| crystal | symmetry | functional | G_VRH [GPa] | polycrystalline Young's modulus (Hill) [GPa] | Hill-averaged Poisson ratio |
|---|---|---|---|---|---|
| Zn2CdBeS4 | Cm, #8 | MACE-MPA-0+D3(BJ) (machine-learned potential) | 27.74 | 74.22 | 0.338 |